First-principles data

We ran PBEsol+D3(BJ) on a neutral O vacancy (site 2 of 2) in PbSnO3 in Cmcm (30-atom cell, from the pure elements) (remark: doubtful: it includes the strain energy of another functional's geometry) and found that its formation energy is 3.81 eV.
We ran DFT-PBEsol on F_i^× in Cu2O (copper oxide) in Pn-3m, No. 224 (24-atom cell, O-rich) and found that its formation energy is -1.74 eV.
When Nb_i^× in Nb2AlC MAX phase in P63/mmc, No. 194 (32-atom cell, from the pure elements) is calculated with DFT-PBEsol, the formation energy is 3.26 eV.
We ran DFT (LDA) on a neutral O vacancy in Ag2O in P42/nnm (under +1.5% of biaxial strain in the (001) plane, 24-atom cell, Ag-rich) and found that its formation energy is 0.39 eV.
When v_Ge^× (site 3 of 3) in GeSi3 in Pm, No. 6 (24-atom cell, Ge-rich) is calculated with DFT-PBEsol (remark: doubtful: the cells may differ in a second way, such as a distortion that only some of them made, so their differences needn't come from the stated change), the formation energy is 2.99 eV.
We ran AM05 on v_In^× (site 2 of 3) in intermetallic Pt2In3Ga in P-4m2, No. 115 (24-atom cell, from the pure elements) (remark: doubtful: it includes the strain energy of another functional's geometry) and found that its formation energy is 1.95 eV.
We ran MACE-MPA-0 (machine-learned potential) on a neutral As interstitial in In3AlAs4 in R3m (32-atom cell, from the pure elements) and found that its formation energy is 1.81 eV.
When Ge_Sn^× in Ge7Sn in P3m1, No. 156 (under +3% of biaxial strain in the (0001) plane, 32-atom cell, Sn-rich) is calculated with DFT-PBE, the formation energy is -0.04 eV.
We ran DFT (r2SCAN) on v_O^× (4-fold site) in Hf3NbO8 (hafnium niobium oxide) in I-42m, No. 121 (24-atom cell, from the pure elements) (remark: doubtful: it includes the strain energy of another functional's geometry) and found that its formation energy is 5.66 eV.
We ran TPSS on v_Si^× (site 1 of 2) in SiO2 in P21, No. 4 (36-atom cell, O-rich) (remark: doubtful: it includes the strain energy of another functional's geometry) and found that its formation energy is 7.12 eV.
When a neutral Sn vacancy in Si2GeSn in Pmm2 (under +2% of biaxial strain in the (001) plane ({001} on the underlying tetragonal axes), 32-atom cell, from the pure elements) is calculated with revTPSS (remark: doubtful: it includes the strain energy of another functional's geometry), the formation energy is 2.23 eV.
We ran DFT-PBE on v_Sb^× (next to 4 Al) in GaAl2Sb3 (gallium aluminum antimonide) in P3m1, No. 156 (24-atom cell, from the pure elements) and found that its formation energy is 3.22 eV.
We ran LAK on C_i^× in smithsonite (ZnCO3) in R-3c, No. 167 (40-atom cell, from the pure elements) (remark: doubtful: it includes the strain energy of another functional's geometry) and found that its formation energy is 5.33 eV.
We ran PBE+D3(BJ) on v_S^× (site 4 of 4) in PtSSe in P3m1, No. 156 (36-atom cell, from the pure elements) and found that its formation energy is 2.08 eV.
We ran revPBE on K_Bi^× in C15 KBi2 (24-atom cell, Bi-rich) (remark: doubtful: the k-mesh, or the interpolation on it, may be too coarse) and found that its formation energy is 1.17 eV.
When Se_S^× in Mg2SSe in R-3m, No. 166 (28-atom cell, from the pure elements) is calculated with PW91 (remark: doubtful: it includes the strain energy of another functional's geometry), the formation energy is 0.48 eV.